crystal  symmetry  case  theory  remark  result
Zn2AlTe4  P-42m  Cd substituting for Al, 1 in 4  r2SCAN meta-GGA  -  a-axis lattice constant 6.068 Å; unit cell dimension c 5.819 Å; average distance from the dopant site to its 4 nearest neighbors 2.796 Å; relative change in volume per atom 0.766 %
Pd2AgZn  Fm-3m  -  DFT-LDA  -  electronic density of states near the Fermi level (within about 0.4 eV) 0.236 states/eV per atom
MnRh5In4  P4/mmm  -  HSE03  -  calculated electronic band gap 0.00 eV
hexagonal CrSi2  -  substitutional platinum on the silicon site (PtSi), 1 in 18  r2SCAN+rVV10  -  total spin moment per cell 2 Bohr magnetons; largest local magnetic moment (spin contribution) 0.525 Bohr magnetons
HfV2WN2  P4mm, No. 99  (110) surface, 6.5 Å film  MS1  doubtful: it includes the strain energy of another functional's geometry  surface energy per unit area 2.02 J/m^2
D024 TiPd3  P63/mmc, No. 194  -  HISS  -  electronic density of states near the Fermi level (within about 0.4 eV) 0.237 states/eV per atom
VRh2Ga  I4/mmm, No. 139  neutral vanadium monovacancy (v(V)), 32-atom cell  r2SCAN meta-GGA  -  average outward movement of the atoms coordinating the defect site 0.009 Å; maximum host-atom displacement 0.117 Å
Ga2STe2  Imm2  (100) surface, 8.2 Å film  GGA-PBEsol  -  surface energy per unit area 0.37 J/m^2
PdAu2Sn2  C2/c, No. 15  (001) surface, 6.6 Å film  r2SCAN meta-GGA  -  work function Φ 4.30 eV
SrPS3  P21/c, No. 14  substitutional tin on the phosphorus site (SnP), 12.5% Sn  HSE06 hybrid DFT  -  calculated widest gap in the density of states around EF 2.761 eV; calculated E_LUMO − E_HOMO 1.049 eV; total spin moment per cell 1 Bohr magnetons; largest local magnetic moment (spin contribution) 0.112 Bohr magnetons
Rh2AsBi  P21/c, No. 14  -  r2SCAN meta-GGA  -  a-axis lattice constant 7.765 Å; cell parameter along the b axis 6.552 Å; unit cell dimension c 5.889 Å; volumetric mass density 10.97 g cm⁻³; mean nearest-neighbour (NN) spacing 2.505 Å; β (conventional cell) 98.20 degrees
MgZrN2  I41/amd  -  HISS  -  calculated electronic band gap 2.19 eV